Calculated properties

DFT (r2SCAN) gives the 197Au Mössbauer parameters of CaMgAuAl [C2/m] a Mössbauer quadrupole splitting of gold of 1.62 mm/s, a Vzz at the Au nucleus of 14.3 ×10²¹ V/m² and an Au quadrupolar asymmetry parameter ηQ of 0.65.
DFT (r2SCAN) gives the 197Au Mössbauer parameters of CaAu2In5 [Immm] a Mössbauer quadrupole splitting of gold of -1.09 mm/s, a Vzz at the Au nucleus of -9.83 ×10²¹ V/m² and an Au quadrupolar asymmetry parameter ηQ of 0.52.
r²SCAN+SOC gives C28H32MnN10O8 [P-1] a magnetocrystalline anisotropy constant of 0.0027 MJ/m³.
DFT (r2SCAN) predicts that Sc12Co5Te [Immm] has a magnetic Curie temperature of 95 K, a T_MFA of 134 K, a Curie–Weiss temperature of 99 K, a width of the magnon spectrum of 159 meV, a spin-wave exchange stiffness D of 724 meV Å² and an exchange constant A of 0.63 pJ/m.